Within rev-vdW-DF2, one Ge_Si substitutional defect at 5.4 Å depth under the C49-TiSi2(021) surface with Si termination (axes a < c < b) (remark: the real surface would probably be partly covered by its own adatoms) is found to have a Ge height above the topmost atoms of the clean surface of -5.44 Å, an off-center displacement of Ge of 0.03 Å, a shortest d(Ge–Si) of 2.44 Å, a shortest d(Ge–Ti) of 2.59 Å, a Bader effective charge of Ge of -0.79 e and a Δr_max (host atoms) of 0.08 Å.